Calculated properties

a single Co adatom at an A step (with a square microfacet) of Ir(111) was studied in transition-state theory on PBEsol with r2SCAN+rVV10's prefactor (remark: the same calculation in r2SCAN+rVV10 missed its lab check on barriers), where its single-path hop rate of a step-attached adatom along the step foot at 25 °C equals 0.00020 s⁻¹, its single-path hop rate of a step-attached adatom along the step foot at 100 °C equals 0.42 s⁻¹, its single-path hop rate of a step-attached adatom along the step foot at 250 °C equals 2700 s⁻¹ and its single-path hop rate of a step-attached adatom along the step foot at 400 °C equals 350000 s⁻¹. An In atom (bonded to 6 O at 2.11 to 2.52 Å) in a-InGaZnO (In:Ga:Zn = 10:1:1) (undefected host, quenched structure no. 5) was studied in HSE06 on r2SCAN geometries (remark: such values missed their lab check, which had only other elements; a learned potential made the glass), where its QCC C_Q for In-115 equals 204 MHz. substitutional tungsten (W_Ga) near the interface in an amorphous Al2O3-on-InGaZnO4 stack, both layers amorphous (within a-InGaZnO4, 0.6 Å beyond interface 2, first shell of 5 O) was studied in DFT-HSE06 (remark: one site in one model; shallow levels aren't counted), where its q for E_VBM ≤ EF ≤ E_CBM in a-InGaZnO4 equals 3 e. Within r2SCAN ΔSCF on r2SCAN+rVV10 geometries, a surface O atom (bonded to H and Si, and to Al of the adsorbate; 0.1 Å below the adsorbate-free surface's top heavy atom) beside the adsorbed product of the step O-AlEt2* + O3 → O-AlEt(CH2CH2-OOOH)* (earlier: AlEt3 monomer binds at O-H and loses Et as C2H6) on α-cristobalite SiO2(101) with 4.9 single silanols per nm² (coverage 0.61 per nm²) (remark: its lab check passed, but had no case like this; the product may have lower forms) is found to have a BE(O 1s) relative to E_vac of the surface prior to adsorption (single-line experimental calibration) of 539.82 eV, a XPS chemical shift of O 1s from the substrate component of 1.85 eV, an initial-state part of BE(O 1s) − BE(substrate O 1s) of 1.59 eV and a ΔBE_final(O 1s) vs. substrate peak of 0.26 eV. the Si vacancy on Si/Ti-terminated C54 TiSi2(100) (ideal cut, with a the shortest axis and c the longest) was studied in DFT-PBEsol (remark: the same calculation in r2SCAN missed its lab check on pure metals' adatoms; its lowest form is Si vacancy plus Si on Ti's site plus Ti on Si's site; a lower path may exist; may depend on the cell's size; this ideal face wouldn't be stable in equilibrium), where its Em⊥, migration barrier perpendicular to the [0-11] direction equals 1.27 eV and its relative saddle energy (path ⊥ [0-11], unreconstructed defect taken as zero) equals 0.94 eV. Within r2SCAN ΔSCF on r2SCAN+rVV10 geometries, a Mo atom (in ClMoO2; bonded to 2 O and Cl, and to Ge of the surface) of the adsorbed product of the step Ge-H* + MoO2Cl2 → Ge-MoO2Cl* + HCl on H-capped Ge(111) with H bonded 1:1 to the top-layer Ge atoms (adsorption density 0.80 nm⁻²) (remark: its lab check passed, but had no case like this; its calibration, in a metal, may not carry over; the product may have lower forms; less sure, as electrons probably drifted into a level that the hole pulls down; less sure for a transition metal in a compound) is found to have a BE(Mo 3d5/2) relative to E_vac of the surface prior to adsorption (single-line experimental calibration) of 235.36 eV. An ordered monolayer of the alcohol C12H26O (R-OH → RO* + H*, R = dodecyl, H* on a surface anion) on clean rutile GeO2(110) was studied in r2SCAN+rVV10 on rev-vdW-DF2 geometries (remark: this kind of calculation missed its lab check; sensitive to the slab's thickness; at one density or more, protons moved, so the layer isn't quite the equation's product), where its grafting density giving the lowest per-molecule energy (of 2.8, 3.74 and 4.2) equals 2.80 molecules/nm². the reaction AlCl2I* → AlClI* + Cl* on Al/Cu-terminated θ-CuAl2(101) was studied in harmonic transition-state theory on optB88-vdW//rev-vdW-DF2 (remark: the same calculation in rev-vdW-DF2 missed its lab check on barriers), where its 200 °C forward rate constant, log10(k/s⁻¹) equals 12.1, its 300 °C forward rate constant, log10(k/s⁻¹) equals 12.2, its 400 °C forward rate constant, log10(k/s⁻¹) equals 12.3, its 300 °C reverse rate constant per site at unit coverages, log10(k/s⁻¹) equals 12.2 and its log10 γ at 300 °C, γ = reaction probability per gas-surface collision equals 0.0. Within DFT-r2SCAN, the 13 O atoms (those within 4 Å of the defect) at an O vacancy holding one H (charge +1; as H on metal; the missing O was bonded to 1 In and 2 Ga; nearest metals Ga at 1.8 Å, In at 1.9 Å, Ga at 2.8 Å, Ga at 3.3 Å and Ga at 3.4 Å) in a-InGaZnO (In:Ga:Zn = 2:3:1) (remark: not checked against measurements; a learned potential made the glass; without the cell's charged background, about 0.2 eV higher per unit of positive charge) is found to have an average O 1s XPS binding-energy shift (initial-state approximation, referenced to the same atoms without the defect) of 0.07 eV. the reaction SiH3Cl* → SiH2Cl* + H* on Si-terminated IrSi(011) (axes b < a < c) precovered with 19.1 Ir per nm² (1.57 nm² cell) was studied in optB88-vdW//rev-vdW-DF2 (remark: the same calculation in rev-vdW-DF2 missed its lab check on clean surfaces' barriers; the saddle is mainly another motion than the bond's breaking; the clean surface's value is doubtful), where its change in apparent activation energy relative to the clean surface, both measured from the gas phase equals -0.14 eV. Within LAK on r2SCAN geometries, an O atom (bonded to 3 In and 1 Zn; 3.14 Å from the defect) at an O vacancy with one H 4.1 Å away (charge +1; as H on metal; the missing O was bonded to 4 In; the metals nearest to the vacant site are In at 2.2 Å, In at 2.3 Å, In at 2.5 Å, In at 2.7 Å and Zn at 2.9 Å) in amorphous In-Zn oxide (In:Zn = 5:1) (remark: such values missed their lab check; a learned potential made the glass) is found to have an electric quadrupole coupling constant C_Q of the O-17 nucleus of 2.46 MHz. Within DFT-r2SCAN, one additional O atom incorporated in an amorphous NbN matrix (one structural model, energetically preferred site, distances to Nb: 2.09, 2.15, 2.25, 2.39 Å) (remark: a most stable site has a host atom moved to another place, and a lower one may have been missed; a learned potential made the glass) is found to have a QTAIM charge on O of -1.32 e, an est. partial vol. of O of 7.2 Å³ and a displacement of the most displaced host atom (N) of 3.35 angstrom. the gas-phase protolysis RuO(NH2)2F2 + NH3 → RuO(NH2)3F + HF was studied in ωB97M-V//ωB97X-D3(BJ) (remark: this method missed its lab check on transition metals' reaction enthalpies), where its molar reaction enthalpy ΔrH at T = 298 K equals 8.1 kJ/mol, its ΔrG(100 °C, 1 bar) equals 10.5 kJ/mol, its ΔrG(200 °C, 1 bar) equals 10.9 kJ/mol, its ΔrG(300 °C, 1 bar) equals 11.1 kJ/mol and its ΔrG(400 °C, 1 bar) equals 11.1 kJ/mol. Within RPBE//rev-vdW-DF2, CCO(a) → CO(a) + C(a) on Mo(321) precovered with 18.9 × 10¹⁴ O atoms/cm² (1.11 nm² surface supercell) (remark: the surface itself rearranges; the layer rearranges into a higher form than its reference, and a lower one may exist; an adsorbed state may be short-lived; the layer has a lower arrangement that the search missed; counts from the reactant's rearranged layer; may include a further rebuilding of the surface) is found to have a reverse activation energy relative to the separately adsorbed products of 5.43 eV. the aqueous species WO2(H2PO4)2(OH)(H2O)⁻ (distorted octahedral, singlet, ligand bound by 2 phosphoryl O, protonated at phosphoryl O ×4; ligand, in any protonation state: phosphate) was studied in B3LYP-D4/C-PCM with no outer waters, where its shortest W–O(phosphoryl) bond length equals 2.029 angstrom, its longest W–O(phosphoryl) distance equals 2.141 angstrom, its shortest bond length from W to oxo equals 1.732 angstrom, its longest W=O_oxo separation equals 1.737 angstrom, its r(W-OH) equals 1.928 angstrom and its length of the W–O(aqua) bond equals 2.432 angstrom. Within rev-vdW-DF2, solid Sc(C9H15O2)3 (C9H15O2 has SMILES CCCCC(C(C)=O)=C(C)[O-]) (hypothetical molecular crystal isostructural with its cobalt counterpart, space group P-1, 2 formula units per primitive cell) is found to have a ρ_calc of 1.218 g/cc.